DFT results

PBEsol on HSE06 geometries run on diamond cubic Si (Fd-3m), Au on Si's site next to interstitial C, charge 0, spin 3/2, about Cs symmetry, nucleus: Si with 3 Si at 2.34 to 2.35 Å and 1 Au at 2.49 Å, 5.06 Å from the atom with the most spin, mean of 2 alike (remark: a state with opposed spins is lower; the ground state is unsure; not a gapped ground state in this method; the isotropic part lacks core polarization) finished: ²⁹Si a_iso = -31.4 MHz, ²⁹Si anisotropic HFCC A_aniso (A∥ = A_iso + 2A_aniso) = -7.69 MHz